Calculated properties

PBEsol run on Co7Cu (Fm-3m), Ag substituting for Cu, 1 in 4 finished: lattice constant a = 6.992 Å, mean distance from the doped site to its 12 nearest neighbours = 2.528 Å, change in volume per atom = 1.593 %
BLYP run on MgZnS2 (I-42d), (110) surface, 5.9 Å film finished: ionization potential = 5.74 eV